Compound; Space group; System; Functional; Remark; Result
cobalt disilicide; Fm-3m; freestanding 1.23-nm-thick (111)-oriented thin film, 12 atomic layers, Si termination top and bottom, bulk-truncated d12(Si–Co) = 0.77 Å; r2SCAN; -; "relaxed interlayer spacing (layers 1 and 2 from the top) 0.652 Å; relaxed interlayer spacing (layers 2 and 3 from the top) 0.751 Å; relaxed interlayer spacing (layers 3 and 4 from the top) 1.533 Å"
gaseous Y(MeCp); -; name: (methylcyclopentadienyl)yttrium; ωB97M-V without VV10//ωB97X-D3(BJ); "not checked against measurements; a ground state's spin is unsure"; mean static electronic polarizability 28.7 Å³
quartz (silicon(IV) oxide); P3221; C–C complex (C_Si–C_O), charge -1, spin 1/2, about C1 symmetry, nucleus: Si with 3 O at 1.63 to 1.66 Å and 1 C at 1.85 Å, 1.85 Å from the atom with the most spin; HSE06; "this charge is never the stable one; the isotropic part lacks core polarization"; "principal ²⁹Si hyperfine value (smallest in size) 39.9 MHz; principal ²⁹Si hyperfine value (middle in size) 48.8 MHz; principal ²⁹Si hyperfine value (largest in size) 51.2 MHz"
copper dialuminide; I4/mcm; O_i migration, fastest direction: [001], at 1 bar H2O and 1 bar H2, dilute limit, compound formation neglected; PBEsol + harmonic transition-state theory on rescaled r²SCAN geometries and vibrations; "not checked against measurements; beyond the dilute limit, so only a formal value"; "log10 of the permeability in atoms/(m s) (100 °C) 21.9; log10 of the permeability in atoms/(m s) (400 °C) 21.2; log10 of the permeability in atoms/(m s) (800 °C) 21.0"